Simulation summary

| Compound | Space group | Case | Method | WF [eV] |
|---|---|---|---|---|
| CoMn₃Ti₂V₂ | #166 | (112̄0) slab | r²SCAN | 4.38 |
| CGaLa₃ | #62 | (011) slab | PBEsol | 2.80 |
| Ge₃HoNi | #65 | (111) slab, ISPIN = 1 | r²SCAN | 4.04 |
| CdPt | #198 | (210) slab | r²SCAN | 4.32 |
| Pt3In3Ge4 | Im-3m | (211) surface | r²SCAN | 4.23 |
| lanthanum monoxide (LaO) | #164 | (011̄1) slab | r2SCAN+rVV10 | 2.61 |
| alpha-manganese arsenide | #194 | (202̄3) slab | r²SCAN | 4.36 |
| Nb₆O | #2 | (12̄0) slab | r²SCAN | 4.14 |
| C₆K | #194 | (0001) slab | r²SCAN | 2.45 |
| KSc6Zr2N9 | Cmmm | (010) surface | r²SCAN | 2.28 |
| Se₄SiY₅ | #71 | (010) slab | r²SCAN | 2.69 |
| GeNi₂Pt₂Zn₃ | #123 | (104) slab, ISPIN = 1 | r²SCAN | 4.92 |